First-principles data

1. cubic ScIr₂Ga (space group Fm-3m), -1% equibiaxial strain in (110): r²SCAN average volume per atom 15 A^3/atom
2. trigonal ordered SnS₁.₅Te₀.₅ (space group P-3m1), +0.5% equibiaxial strain in (0001): SevenNet-0+D3(BJ) (machine-learned potential) (remark: without LO-TO splitting) top zone-centre optical mode 263 1/cm
3. tetragonal ReNi₈ (space group I4/mmm): r²SCAN heat of formation 0.0 eV per atom
4. tetragonal ordered Mg₀.₅Zn₀.₅O (space group P-4m2), under an applied pressure of 4.5 GPa: DSH calculated E_gap 5.2 eV; vs experimental value: Mg0.5Zn0.5O (alloy): band gap 4.5 eV (film, metastable solid solution)